DFT results

Within MACE-MPA-0 (machine-learned potential), CaCdPb (P$\bar{6}$2m, #189) (-1% uniaxial strain along [1-100]) is found to have a mean atomic volume of 28.2 Å³/atom. LaYSc2O6 (P4/mmm) was studied in GGA-PBE, where its ΔH$_{f}$ equals -3.21 eV/atom.